Calculated properties

formula & symmetry & system & theory & remark & result \\
\hline
monoclinic TaMoW$_{4}$ & C2/m & - & RPA@r2SCAN & - & E$_{form}$ -0.1 eV/atom \\
trigonal TiCuAgF$_{8}$ & P3m1 & - & r2SCAN & - & volume per atom 13 Å^3/atom \\
rhombohedral Pt$_{2}$Se$_{3}$ & R$\bar{3}$m & - & LDA & doubtful: it includes the strain energy of another functional's geometry & E$_{form}$ -0.3 eV/atom \\
tetragonal Ti$_{2}$SiBiTe$_{2}$ & P$\bar{4}$m2 & - & LDA & - & volume per atom 21 Å^3/atom \\
monoclinic Pb$_{2}$ZnSn$_{3}$S$_{6}$ & C2/m & - & PET-MAD-S 1.6 (machine-learned potential) & - & E$_{form}$ -0.6 eV/atom \\
trigonal Nb$_{2}$MoO$_{6}$ & P$\bar{3}$1m & P-31m order with 33% unlike pairs & PET-OMAD-S (machine-learned potential) & - & volume per atom 11 Å^3/atom \\
monoclinic KCN$_{5}$O$_{2}$ & P2$_{1}$/c & - & HSE12 & - & computed minimum direct energy gap 4.693 eV \\
orthorhombic Na$_{2}$FeBr$_{4}$ & Cmmm & spins up-up-down & LDA & - & max. atomic spin moment m$_{s}$ 3.478 Bohr magnetons \\
monoclinic BaP$_{3}$ & P2$_{1}$/c & - & LDA & doubtful & harmonic mean of the directional hole effective masses 0.641 m0 \\
Ru$_{2}$Pt$_{2}$GeSi$_{3}$ & Pm, monoclinic & - & PBEsol & - & volume per atom 14 Å^3/atom \\
orthorhombic Ru$_{2}$NiSn$_{3}$ & Cmmm & on the lattice of Fe2NiSn3 & HSE06 & doubtful & spin polarisation near the Fermi level -28.17 % \\
monoclinic Sc$_{6}$TeS$_{4}$ & C2/m & - & HISS & - & volume per atom 20 Å^3/atom \\
monoclinic FeCo$_{3}$Si$_{2}$ & C2/m & - & HSE06 & doubtful & E$_{form}$ -0.5 eV/atom \\
cubic Sc$_{2}$GeO$_{4}$ & Fd$\bar{3}$m & - & HSE06 & - & unit-cell parameter a 9.034 Å; mass density 4.082 g/cm^3; mean NN distance 2.139 Å; d$_{min}$(Sc–first shell) 2.130 Å; longest Sc bond length in the first coordination shell 2.130 Å \\
tetragonal Ag$_{4}$NpO$_{5}$ & I4/m & - & BEEF-vdW & - & elastic constant C$_{33}$ 184.0 GPa; elastic constant C$_{44}$ 24.53 GPa; Poisson's ratio from the Hill-averaged bulk and shear moduli 0.361; v$_{L}$ (polycrystal) 3.443 km s⁻¹; transverse elastic wave velocity in the polycrystal 1.604 km s⁻¹; elastic Debye temperature θ$_{D}$ 215.7 K \\
trigonal Na$_{2}$SnF$_{6}$ & P$\bar{3}$1m & - & PBEsol & - & E$_{form}$ -2.7 eV/atom \\